First-principles data

Crystal	Space group	Functional	Average volume per atom [Å³ per atom]
orthorhombic CS₃Sc₄	Cmmm, orthorhombic	TM	16.4